ditungsten nitride (#141), interstitial osmium diffusion by r2SCAN -> Q_Bader(Os), lowest-energy state -1.06 e, local magnetic moment on Os in the most stable configuration 0 μ_B, ground-state relaxation volume 26.1 Å³, minimum Os-W distance in the ground state 2.31 Å, minimum Os-N distance in the ground state 2.90 Å
platinum (#225), Os substituting for Pt at the (111) coherent twin boundary by r2SCAN -> Bader charge of Os at the site nearest the fault plane 0.51 e, d_NN(Os), site closest to fault plane 2.754 Å, osmium Bader net charge away from the fault (bulk-like site) 0.53 e, shortest interatomic distance to Os at a site far from the fault 2.741 Å, relaxation volume Ω_rel in the bulk-like region distant from the fault -1.5 Å³
tungsten disilicide (#139), substitutional osmium on the tungsten site by r2SCAN -> net Bader charge of osmium -1.09 e, atomic magnetic moment of osmium 0 μ_B, trace of the relaxation volume tensor -1.7 Å³, shortest osmium-silicon distance 2.63 Å, shortest osmium-tungsten distance 3.18 Å
tungsten semicarbide (#162), substitutional osmium on the tungsten site by r2SCAN -> net Bader charge of osmium -0.03 e, atomic magnetic moment of osmium 0 μ_B, trace of the relaxation volume tensor -0.8 Å³, shortest osmium-carbon distance 2.04 Å
dinickel silicide (#62), osmium diffusing by the vacancy mechanism, on Ni's site, paired with a vacancy of Ni, axes b < a < c by r2SCAN -> QTAIM (Bader) net atomic charge of Os at the saddle point -1.30 e, transition-state osmium magnetic moment 0 μ_B, transition-state relaxation volume 2.0 Å³, shortest Os-Si interatomic distance at the saddle point 2.30 Å, shortest Os-Ni interatomic distance at the saddle point 2.56 Å
niobium mononitride (#187), osmium diffusing by the vacancy mechanism, on Nb's site, paired with a vacancy of Nb by r2SCAN -> Q_Bader(Os), lowest-energy state 0.61 e, local magnetic moment on Os in the most stable configuration 0 μ_B, ground-state relaxation volume -3.3 Å³, minimum Os-N distance in the ground state 1.93 Å
V2N (P-31m), Os on N's site, the lowest of the inequivalent sites by r2SCAN -> net Bader charge of osmium -1.88 e, atomic magnetic moment of osmium 0 μ_B, trace of the relaxation volume tensor 15.1 Å³, shortest osmium-vanadium distance 2.20 Å
ditantalum nitride (#162), interstitial osmium diffusion by r2SCAN -> Q_Bader(Os), lowest-energy state -1.86 e, local magnetic moment on Os in the most stable configuration 0 μ_B, ground-state relaxation volume 20.8 Å³, minimum Os-Ta distance in the ground state 2.30 Å